DFT results

At the DFT (r2SCAN) level, Nb on the Ti site (Nb_{Ti}) in Ti2InAl (#123) (1 of 16 replaced) shows a unit-cell edge length a of 2.899 Å, a lattice parameter c of 8.343 Å, a mean dopant–neighbour distance over the 12 closest atoms of 2.923 Å and a lattice volume change on a per-atom basis of 0.117 %.
At the hybrid DFT (HSE06) level, ScCo (Pm-3m) shows a computed energy gap of 0.00 eV. Measurements on ScCo (Pm-3m) find a band gap of 0 eV (CsCl type, a metal, no gap).